| Formula | Space group | System | Functional | Cubic anharmonicity of the forces at classical thermal amplitudes as a percentage of the harmonic term | Percent of heat-carrying phonon scattering due to four-phonon processes | Percentage of lattice thermal conductivity from wave-like tunnelling |
|---|---|---|---|---|---|---|
| IrS4 | P21/c | at 600 K | r2SCAN+rVV10 | 21 | 7 | 2 |